According to r2SCAN+rVV10, a C atom (bonded to 3 H and O) of intact adsorbed MeOH on adsorbate-free Pt(111) (0.94 nm⁻² coverage) has a d_C-H of 1.09 angstrom, a d_C-O of 1.44 angstrom and a height above the topmost non-hydrogen atom of the adsorbate-free surface of 3.0 angstrom.
At the PBEsol with a finer k-mesh on r2SCAN+rVV10 geometries level, a shorted capacitor of polar (Pca21) ZrO2 (001) between Ti-ended TiN(111) electrodes (8 cation planes thick, rock-salt TiN strained to fit the film, abrupt single-domain model, polarization counted from cubic fluorite, with 1/2 H added for each outermost cation at its top interface, polarized away from the top interface) (remark: the same calculation in HSE06 missed its lab check; a band edge is near the Fermi level in r2SCAN+rVV10, so carriers may spill into the film; electrons in the film probably pin an interface's barrier) shows an n-type SBH (polarization away from the interface) of 0.61 eV, a conduction-band offset from the electrode Fermi level (P toward the interface) of 0.26 eV, a depth of the valence-band maximum below the electrode Fermi level (P away from the interface) of 3.26 eV and a Φ$_{p}$ (P pointing toward the interface) of 3.60 eV.
According to r2SCAN+rVV10, a free-standing (201) film of 8 cation layers cut from antipolar orthorhombic (Pbca) HfO2 (indexed on a 10.0 × 5.2 × 5.0 Å cell, with 3 H2O taken up on each face per 74 Å² cell) (remark: not checked against measurements; sensitive to the arrangement of H) has an average bond length of 3-fold coordinated O at the surface with the higher vacuum level of 2.09 angstrom, a mean Bader charge q$_{B}$ of oxygen with 3 cation neighbours at the face where the vacuum level is higher of -1.30 e, a ⟨d(OH–cation)⟩ for OH bound to 1 cation (higher-vacuum-level surface) of 1.98 angstrom, an average Bader charge of OH bonded to 1 cation on the surface with the higher vacuum level of -0.65 e, an average bond length of OH bonded to 2 cations on the surface with the higher vacuum level of 2.18 angstrom and an average Bader charge q(OH) at sites with 2 nearest-neighbour cations on the face of higher vacuum level of -0.70 e.
According to optB88-vdW//rev-vdW-DF2, SiCl$_{4}$ adsorbed at 1.8 C$_{6}$H$_{6}$ nm⁻² precoverage on the Si-terminated tetragonal MoSi$_{2}$(112) surface (slab area 1.65 × 10⁻¹⁴ cm² per cell) (remark: the same calculation in rev-vdW-DF2 missed its lab check on clean surfaces) has an E$_{ads}$ (negative if bound) of -0.72 eV.
According to ωB97X-D3(BJ), the transition state of the gas-phase protolysis MoO2(acac)2 + CH3CH(CH3)OH → MoO2(CH3CH(CH3)O)(acac) + Hacac (singlet path; Hacac: acetylacetone (enol), acac: acetylacetonate) has a forming H–O bond length of 1.22 angstrom and a H–O Mayer bond order (forming bond) of 0.53.
At the HSE06 level, substitutional N on an O site near the amorphous Al$_{2}$O$_{3}$/amorphous InGa$_{3}$Zn$_{2}$O$_{8}$ interface (layer: amorphous Al$_{2}$O$_{3}$, distance from interface 1: 1.2 Å, bonded atoms: 2 Al + 1 Ga) (remark: one site in one model; includes a wider rearrangement of the stack; not converged with the cell's size; an unsure charge correction; this method missed its lab check) shows a Fermi level above the amorphous Al$_{2}$O$_{3}$ VBM at which charge states +4 and +1 have equal formation energy of 1.22 eV and a depth of the (+4/+1) defect level below the conduction band edge of amorphous Al$_{2}$O$_{3}$ of 4.22 eV.
At the HSE06 on r2SCAN geometries level, Tl on Si's site at the Frank partial of interstitial type in Si [Fd-3m] (Burgers vector 1/3⟨111⟩, line along ⟨110⟩, fault plane (111), core structure: 5/7 ring, with every atom fourfold, one defect per 15.4 Å of line) (remark: the same calculation in r2SCAN missed its lab check) shows a defect–dislocation binding energy at midgap E$_{F}$, q = +1 at the core and q = -1 in the bulk, positive for attraction of 1.24 eV, a defect–dislocation interaction energy at defect charge q = +1, with attraction counted as positive of 2.21 eV and a defect–dislocation interaction energy at defect charge q = -1, with attraction counted as positive of 1.06 eV.
At the r2SCAN level, ordered V-for-Ti substitution (1 per 8 Ti sites) in titanium nitride (TiN) [Fm$\bar{3}$m] (neutral Ti7VN8 cell of symmetry Fm-3m, in tension along [100], other stresses relaxed) shows a transverse strain perpendicular to the loading direction and to [010] at 15% tensile strain of -2.1 %, a transverse strain perpendicular to the loading direction and to [010] at 17.5% tensile strain of -2.4 % and a transverse strain perpendicular to the loading direction and to [010] at 20% tensile strain of -2.7 %.
At the BEEF-vdW on rev-vdW-DF2 geometries level, an ordered monolayer of the alcohol C10H5F17O (R-OH → RO* + H*, R = 1H,1H,2H,2H-perfluorodecyl, H* on a surface anion) on bare MgO(100) surface (remark: this kind of calculation missed its lab check; at one density or more, protons moved, so the layer isn't quite the equation's product) shows an optimal packing density among 2.84, 3.25 and 3.79 (lowest energy per molecule) of 3.25 molecules/nm².
According to DD-r2SCAN, Mg on the Ga site paired with S on the O site in monoclinic Ga$_{2}$O$_{3}$ (most stable geometry for each charge state) (remark: not checked against measurements) has a trace of the relaxation volume tensor for q = +1, E$_{F}$ at the VBM of 12.1 Å³, a ΔV$_{rel}$ (q = +1, E$_{F}$ = E$_{C}$) of 19.3 Å³, a gradient of formation energy against tensile biaxial strain, (001) plane, charge +1, p-type limit (E$_{F}$ at VBM) of -138 meV/% and a slope of defect formation energy vs. tensile strain, uniaxial stress along [100], charge +1, Fermi level at the valence band edge of 14 meV/%.
At the r2SCAN level, a Ga atom (bonded to 4 O; 3.42 Å from the defect) at an O vacancy (charge +2; the missing O was bonded to 3 Ga; nearest metals Ga at 1.6 Å, Ga at 2.3 Å, Ga at 3.0 Å, Ga at 3.2 Å and Ga at 3.3 Å) in a-InGaZnO (In:Ga:Zn = 1:4:1) (remark: not checked against measurements; a learned potential made the glass; includes a lasting rearrangement of the glass; without the cell's charged background, about 0.2 eV higher per unit of positive charge; with the core hole its sign may differ) shows a ΔE$_{B}$(Ga 1s, initial state) with respect to the pristine-film Ga average of 0.02 eV and an initial-state Ga 1s core-level binding energy shift relative to the same atom in the defect-free structure of -0.09 eV.
At the r2SCAN+rVV10 level, initially bare Ag(111), after adsorbing 3.5 H per nm² (0.86 nm² cell) shows an average net Bader charge of H adatoms in fcc hollows, each bound to 3 Ag of -0.23 e and a mean length of the bonds from added H in a face-centred cubic (fcc) hollow to its 3 Ag neighbours of 1.909 angstrom.
At the r2SCAN+rVV10 level, one H2O molecule in vitreous La$_{2}$Si$_{2}$O$_{7}$ (at one cell's bottleneck, in a ring of 2 La, 3 Si and 5 O atoms, centred 1.6 Å from the nearest atom of the undisturbed glass, closest contact H to O 1.39 Å, at the transition state) (remark: a learned potential made the glass; bonds of the glass change; for the intact gas, which may also react with the glass; a lower path may be missing) shows a harmonic wavenumber ν̃ of the highest-frequency guest mode in a rigid glass matrix of 2670 1/cm, an ω$_{harm}$ of the guest (2nd highest mode, fixed host) of 2520 1/cm, a harmonic wavenumber ν̃ of the 3rd highest guest mode in a rigid glass matrix of 1510 1/cm, a 4th highest guest harmonic frequency in the frozen-host approximation of 1060 1/cm, a 5th highest guest harmonic frequency in the frozen-host approximation of 930 1/cm and a 6th highest guest harmonic frequency in the frozen-host approximation of 910 1/cm.
At the rev-vdW-DF2 level, an ordered monolayer of the thiol C8H18S (R-SH → RS* + H*, R = octyl, H* on a surface anion) on bare tetragonal SrTiO3(001), TiO2-ended (3.3 molecules per nm², 1 per cell) shows a no. of gauche bonds in tails of 0 per cell, a mean number of surface anchoring bonds of 1 per molecule and an adsorbate–surface S–Ti bond length of 2.33 angstrom.
At the r2SCAN level, Ga on the Al site paired with a vacant O site in α-Al$_{2}$O$_{3}$ [R$\bar{3}$c] (most stable geometry for each charge state) (remark: not checked against measurements) shows a trace of the relaxation volume tensor for q = +2, E$_{F}$ at the VBM of 6.5 Å³, a ΔV$_{rel}$ (q = +2, E$_{F}$ = E$_{C}$) of 22.4 Å³, a gradient of formation energy against tensile biaxial strain, (001) plane, charge +2, p-type limit (E$_{F}$ at VBM) of -12 meV/%, a dE_f/dε for uniaxial stress ∥ [100] (ε > 0 in tension, q = +2, E$_{F}$ = E$_{VBM}$, min. over orientations) of -13 meV/% and a max. dE_f/dε over orientations (uniaxial stress ∥ [100], tensile ε > 0, q = +2, E$_{F}$ = E$_{VBM}$) of 2 meV/%.
At the HSE06 level, interstitial H in amorphous InGaZnO4 (cooled at 3 K/ps) (mean over 3 sites with 1 In + 2 Zn around the hydroxyl's O, Fermi level at the conduction band minimum, against ½H2) (remark: a learned potential made the glass; not checked against measurements) shows a ΔE$_{f}$ (charge +1) of -0.68 eV.
At the harmonic transition-state theory on optB88-vdW//rev-vdW-DF2 level, CH* ⟶ C* + H* on Ni$_{2}$Al$_{3}$(10$\bar{1}$1) with Al termination (remark: the same calculation in rev-vdW-DF2 missed its lab check on barriers) shows a log10(k$_{f}$/s⁻¹) at 200 °C of -6.1, a log10(k$_{f}$/s⁻¹) at 300 °C of -2.7, a log10(k$_{f}$/s⁻¹) at 400 °C of -0.3 and a log10 of the reverse rate constant in s⁻¹ at 300 °C, per site at unit coverages of 0.7.
According to RPBE on r2SCAN geometries, dissolved Hf in ScAl [Pm-3m] (rich limits set by the pure elements or spontaneous vacancies, ignoring other compounds) (remark: the same calculation in r2SCAN missed its lab check; this route is in doubt) has a Sc-rich equilibrium activation enthalpy of diffusion via V_Sc, with its most stable site as the zero of energy of 3.04 eV and an equilibrium E$_{a}$ for Sc-vacancy-assisted diffusion from the ground-state site, Al-rich of 1.60 eV.
At the RPBE + harmonic transition-state theory on rescaled r2SCAN geometries and vibrations level, $\mathrm{Cl_{i}}$ diffusion in W [Pm$\bar{3}$n] (remark: not checked against measurements; most of the impurity would be trapped at vacancies, so a measured diffusivity would be lower) shows a log₁₀ D (D in m²/s) at 100 °C of -19.1, a log₁₀ D (D in m²/s) at 400 °C of -13.2, a log₁₀ D (D in m²/s) at 800 °C of -10.5, a diffusion activation energy Q (from the slope of the Arrhenius plot at 400 °C) of 0.98 eV and a log10 D$_{0}$ (D$_{0}$ in m²/s, T = 400 °C) of -5.9.
According to r2SCAN, an O atom (bonded to 3 In at 2.12 to 2.22 Å) in a-InZnO (In:Zn = 5:1) (quenched structure 6, no defects) (remark: such values missed their lab check; a learned potential made the glass) has a ¹⁷O C_Q of -1.92 MHz and a η$_{Q}$ of 0.88.
According to r2SCAN, Ru [Fm$\bar{3}$m] (biaxial tension, ε$_{xx}$ = ε$_{yy}$, σ$_{zz}$ = 0, z ⊥ (100)) (remark: run without spin, though a magnetic state lies lower at the highest stress) has a ρv² of the softest acoustic branch as q → 0 (ε$_{biaxial}$ = 4%) of 125.8 GPa.
According to r2SCAN+rVV10//rev-vdW-DF2, H abstraction, Mo((CH$_{3}$)$_{3}$CN)2(N(CH$_{3}$)$_{2}$)2(ads) → Mo((CH$_{3}$)$_{3}$CN)2(CH$_{3}$NCH$_{2}$)(N(CH$_{3}$)$_{2}$)(ads) + H(ads), on Mo(110) with 14.3 Si atoms/nm² preadsorbed (slab area 1.75 × 10⁻¹⁴ cm² per cell) (remark: this method puts whole depositions too far uphill; an adsorbed state may be short-lived; the surface itself rearranges) has a reaction energy at infinite separation of the adsorbed species of -0.52 eV.
At the r2SCAN level, an O atom (bonded to 4 Zn; 2.99 Å from the defect) at an O vacancy with one H 2.1 Å away (charge -1; as H on metal; the missing O was bonded to 1 Ga and 2 Zn; the metals nearest to the vacant site are Ga at 1.4 Å, Zn at 1.7 Å, Zn at 1.7 Å, Zn at 2.9 Å and Ga at 3.2 Å) in a-GaZnO (Ga:Zn = 1:5) (remark: not checked against measurements; a learned potential made the glass; metals trap two of the electrons, and in HSE06 such forms are almost never as stable as charge +1; without the cell's charged background, about 0.2 eV higher per unit of positive charge; with the core hole its sign may differ) shows a ΔE$_{B}$(O 1s, initial state) with respect to the pristine-film O average of -0.13 eV and an initial-state O 1s core-level binding energy shift relative to the same atom in the defect-free structure of -0.02 eV.
At the r2SCAN+rVV10//rev-vdW-DF2 level, the dissociation of adsorbed SiH$_{3}$CH$_{3}$ into adsorbed SiH$_{2}$CH$_{3}$ and adsorbed H on the Si-terminated (011) surface of IrSi (b < a < c setting) precovered with 7.6 Si per nm² (slab area 1.57 × 10⁻¹⁴ cm² per cell) (remark: the same calculation in rev-vdW-DF2 missed its lab check on clean surfaces' barriers; the clean surface's value is doubtful) shows a change in apparent activation energy relative to the clean surface, both measured from the gas phase of 0.22 eV.
At the r2SCAN+rVV10 level, Ir(111)-(2×2)-O (0.25 ML O in fcc hollows) with 7.9 F per nm² adsorbed (periodic surface cell, 1.02 nm² in area) (remark: a rebuilt layer, which a real surface needn't reach; this method missed its lab check on level shifts) shows a surface work function of 8.03 eV and a Φ(modified) − Φ(unmodified) of 2.27 eV.
According to r2SCAN, interstitial Ga in nickel silicide (Ni$_{2}$Si) [Pnma] (remark: not checked against measurements; it pushes an atom of Si off its site) has a heat of solution of Ga from bulk gallium of 3.67 eV.
According to r2SCAN+rVV10, one NO molecule in non-crystalline SiBCN with 8 atom % H (represented by Si$_{28}$B$_{24}$N$_{54}$C$_{8}$H$_{10}$) (remark: not checked against measurements; the glass is a bond-switching model; the search can miss sites where the gas takes an electron or reacts; for the intact gas, which may also react with the glass; may be too low, as a cell with no path isn't counted; in some cells counted from a lower form of the glass, or what the saddle joins is unconfirmed, or the barrier is only a lower bound for its path, or the top is approximate, as no saddle converged, or a structure isn't fully relaxed, or another electronic state may be lower) has a median of E$_{TS}$ − E$_{min}$ for diffusion over 4 cells (TS: highest point of the easiest path through the glass, min: lowest-energy site) of 1.17 eV and a ZPE-corrected diffusion barrier (highest point on the lowest-barrier path through the glass, relative to the most stable site, median of 4 cells) of 1.21 eV.
According to HSE06, B on the Zr site in monoclinic ZrO$_{2}$ (charge state -1, B relaxed off-center, resembling an interstitial–vacancy pair) has a stretching constant k(B–O) for the nearest O among atoms neighboring B or its starting site of 26.3 eV/Å² and a B–O bond-stretching force constant k (2nd closest O among the neighbours of B and of its original site) of 23.7 eV/Å².
According to r2SCAN, an O atom (bonded to 2 In and 2 Zn at 2.02 to 2.31 Å) in a-InZnO (In:Zn = 1:3) (quenched structure 6, no defects) (remark: such values missed their lab check; a learned potential made the glass) has a ¹⁷O C_Q of 3.79 MHz and a η$_{Q}$ of 0.77.
According to PBE0-D3(BJ)/SMD//B3LYP-D4, the acid hydrolysis of the Si-O bond in the silicon oxynitride cluster model Si(OH)$_{3}$-OSi(NH$_{2}$)$_{3}$ by aqueous H$_{3}$O⁺ (microsolvated by 3 extra waters, 1 mol/L etchant, associative route) (remark: this method missed its lab check; the change with temperature is unreliable) has a log10(k$_{Eyring}$/s⁻¹) per bond at 80 °C with 1 mol/L etchant of -2.4 and a log10(k$_{Eyring}$/s⁻¹) per bond at 160 °C with 1 mol/L etchant of 0.6.
According to rev-vdW-DF2, cleavage of adsorbed cyclo[CH(SiI$_{2}$)CHCHCHCH] into adsorbed cyclopentadienyl and adsorbed SiI$_{2}$ on the mixed Co/Si-terminated CoSi$_{2}$(110) surface (remark: this method missed its lab check; further bonds break past the saddle) has an activation energy (E$_{a}$) relative to the adsorbed reactant state of 0.73 eV.
At the r2SCAN+rVV10 level, a C atom (in C3H9Si; bonded to 3 H and Si, and to Y of the surface) of reacted SiMe3Cl (split into C3H9Si (on O and Y) and Cl (on Y)) on bare (111) slab of bixbyite-phase Y$_{2}$O$_{3}$ (0.52 nm⁻² coverage) (remark: other products may be lower) shows a shortest C–H bond of 1.09 angstrom, a longest C-H bond distance of 1.10 angstrom, a d_C-Si of 1.90 angstrom, an adsorbate–substrate bond distance d(C–Y) of 2.99 angstrom and a height above the topmost non-hydrogen atom of the adsorbate-free surface of 2.0 angstrom.